When ordered W₀.₇₅Mo₀.₂₅SeTe₀.₅S₀.₅ (Pm, #6) is calculated with r2SCAN+rVV10 (remark: doubtful: it includes the strain energy of another functional's geometry), the energy relative to the composition-weighted average of W₃MoSe₄Te₄ and W₃MoSe₄S₄ in their Pm forms is 15.84 meV per atom.